First-principles data

Within r2SCAN+rVV10, CH4 adsorbed on hydroxylated wurtzite ZnO(0001), with 5.6 bridging OH per nm² (coverage 0.92 per nm², intact) (remark: the slab has an unscreened polarization field) is found to have a nearest nonbonded approach of adsorbate C to surface Zn of 3.28 angstrom and a largest C-H bond length change, adsorbed minus free molecule of 0.003 angstrom.